DFT results

r2SCAN+rVV10 gives Ti substituting for Ni at the coincidence interface of NiAl(110) with two sheets of graphene (most stable site, one solute atom per 1.04 nm², matched at 9:20 surface cells, rotated by 30°, graphene strained by 0.8% and -1.2%) (remark: an idealized interface, with no sites tried inside the graphene) a r$_{min}$(Ti–C) measured from the solute of 2.56 angstrom, a r$_{min}$(Ti–Al) measured from the solute of 2.80 angstrom, a r$_{min}$(Ti–Ni) measured from the solute of 3.11 angstrom, a Bader charge of the Ti solute of 1.06 e, a Hirshfeld-projected local moment on the Ti impurity atom of 0.98 Bohr magnetons and a Ti solute Voronoi volume of 16.5 Å³.